Computed values

| crystal | space group | case | theory | remark | result |
|---|---|---|---|---|---|
| amorphous In-Ga-Zn oxide (In:Ga:Zn = 2:3:1) | - | Ga atom (bonded to 5 O at 1.85 to 2.15 Å), defect-free, quenched sample 2 | r²SCAN with semicore states | such values missed their lab check; a learned potential made the glass | quadrupole interaction constant C_Q of the ⁷¹Ga nucleus -21.2 MHz |
| gas-phase dissociative ionization e⁻ + tBuNHNH2 → NHtBu + NH2⁺ + 2 e⁻ | - | parent molecule: tert-butylhydrazine | r²SCAN-D4//ωB97X-D3(BJ) | - | 0 K thermochemical threshold energy 13.46 eV |
| α-cristobalite SiO2(101) surface with 4.9 single silanol groups per nm² | - | band of the O-H stretch of OH bonded to Si (4 modes per cell), 1.6 nm² surface cell | rev-vdW-DF2 | such values missed their lab check in r2SCAN+rVV10 | intensity-weighted band centre (harmonic) 3626 cm⁻¹ |
| Hf0.5Zr0.5O2 with the monoclinic P21/c structure, Sb acceptors on 6.25% of the cation sublattice, O-site vacancies (1.56%) providing charge compensation | - | zero pressure, one Hf15Zr15Sb2O63 SQS | r²SCAN+rVV10 | - | mean Born effective charge on Sb atoms 4.40 e; mean Born effective charge on Hf atoms 5.19 e; mean Born effective charge on Zr atoms 5.27 e; mean Born effective charge on O atoms -2.63 e |
| α-Al2O3 | R-3c | carbon-on-oxygen substitution neighboring an oxygen-site vacancy (CO–VO), in the most stable geometry along its diffusion pathway | DFT (PBEsol) | a rival form or path lies close; not checked against measurements | defect relaxation volume for q = 0 7.9 Å3 |
| reaction Ru(CH2CHCH2)(CH2CCH2)(cod)* → Ru(CH2CHCH2)(cod)* + CH2CCH2* on Ru(0001) | - | cod: 1,5-cyclooctadiene | harmonic transition-state theory on RPBE//rev-vdW-DF2 | a bond is so stretched that an adsorbate may be little more than its pieces; the barrier may be far too high, as the path may not begin at the reactant's lowest pose | log₁₀ of the forward rate constant kf (s⁻¹) at 200 °C 9.0; log₁₀ of the forward rate constant kf (s⁻¹) at 300 °C 9.7; log₁₀ of the forward rate constant kf (s⁻¹) at 400 °C 10.2 |
| 4H-SiC | - | titanium-on-silicon substitution (TiSi), 4H polytype, charge -1, spin 1/2, on the quasi-cubic site of Si, about C1 symmetry, nucleus: Si with 4 C at 1.84 to 1.91 Å, 3.02 Å from the atom with the most spin | DD-PBE0 on HSE06 geometries | not fully relaxed; sensitive to the k-mesh; rough, as it's sensitive to the k-mesh; the isotropic part lacks core polarization | ²⁹Si isotropic hyperfine coupling constant -48.1 MHz; A_dip(²⁹Si) (A∥ = A_iso + 2A_dip) -0.97 MHz |
| Ge-doped polar orthorhombic ZrO2 (Pca2₁) with Ge on 6.25% of cation sites | - | on a (111) polar-phase template at -2% epitaxial strain, in its own energetically favored orientation, one Zr30Ge2O64 quasirandom configuration | HSE06 on r²SCAN+rVV10 geometries | not checked against measurements | relative energy (polar Pca2_1 film = 0) -0.8 meV per formula unit |
| NH4⁺-assisted Si–O cleavage by aqueous HF2⁻ in the Si(OH)3-OSiH3 model of SiO2 | - | associative route in 1 M pre-associated etchant with 3 extra explicit solvent waters | PBE0-D3(BJ)/SMD//B3LYP-D4 | this method missed its lab check; in ωB97M-V/SMD it lies below a neighboring minimum, so is no barrier from that side | Gibbs free energy of the second transition state (H transfer) relative to the separated reactants at 25 °C 35.3 kJ/mol |
| fluorinated (110) facet of rutile-phase SnO2 bearing 4.7 terminally bonded and 4.7 bridge-bonded fluorine atoms per nm² | - | etch step *SnF + *O + HF(g) + H2O(g) → *SnF-F + *O-H + H2O(g) (HF splitting its H-F bond over SnF and O, with H2O as the proton's relay), 1.29 nm² supercell | rev-vdW-DF2//r²SCAN+rVV10 | not checked against measurements; a barrierless path may exist; a higher saddle may lie on the way; sensitive to the slab's thickness; the products lie above the transition state; the saddle covers only a later part of the step | activation barrier relative to the initial state 0.17 eV; ΔETS (relative to the separated reactants) -0.88 eV |
| InAs | F-43m | Te on As's site at the coherent twin boundary on (111), a rotation twin, charge +1 | HSE06 on r²SCAN geometries | not checked against measurements | dopant segregation energy at the site closest to the fault plane, taken from the side of the polar fault with the lower dopant energy, negative values meaning segregation is favored -0.010 eV |
| SiO2 on the polar planes of GaN | - | N atom (bonded to 1 H at 1.02 Å and 3 Ga at 1.93 Å; 0.9 Å into the GaN from the interface at the N face (000-1) of GaN) in a stack | HSE06 ΔSCF | atoms' shifts narrowly missed their lab check; one small model of the interface | nitrogen 1s binding energy minus its average over the interior of the GaN 0.56 eV |
| the gas-phase ion-pair formation e⁻ + SeCl3 → SeCl2⁺ + Cl⁻ + e⁻ | - | - | CCSD(T)//ωB97X-D3(BJ) | not checked against measurements | 0 K thermochemical threshold energy 6.72 eV |
| amorphous InGaZnO4 of low density (5.24 g/cm³) | - | Zn atom (neighbours O at 1.97, 1.99, 2.02 and 2.09 Å; nearest metal Ga at 2.92 Å; 3.9 Å from the defect) at an O vacancy (charge +1; the missing O was bonded to 1 In, 1 Ga and 1 Zn; nearest metals Ga at 1.6 Å, Zn at 2.4 Å, In at 3.3 Å, Zn at 3.3 Å and Zn at 3.4 Å) | DFT (r2SCAN) | not checked against measurements; a learned potential made the glass; the isotropic part lacks core polarization; this form is never the stable one in HSE06 | ⁶⁷Zn Fermi contact coupling constant 16.0 MHz; ⁶⁷Zn hyperfine tensor eigenvalue closest to zero 15.4 MHz; intermediate-magnitude principal value of the ⁶⁷Zn hyperfine tensor 16.1 MHz; largest-magnitude principal value of the ⁶⁷Zn hyperfine tensor 16.7 MHz |
| displacement of H2O from [Bi(NH3)(H2O)7]³⁺ by NH3 to form [Bi(NH3)2(H2O)6]³⁺ in aqueous solution | - | - | ωB97M-V/SMD//B3LYP-D4 with 12 explicit outer waters | this method missed its lab check; the method's mean absolute error on like measurements is 1.8 log units | log stability constant (log₁₀ K) at 25 °C 2.5; ΔrG° at 25 °C -14.4 kJ/mol |
| gas-phase ion-pair formation e⁻ + BH2(tBu) → BH(tBu)⁺ (rearranged) + H⁻ + e⁻ | - | - | B2GP-PLYP-D3(BJ)//ωB97X-D3(BJ) | not checked against measurements | 0 K thermochemical threshold energy 9.69 eV |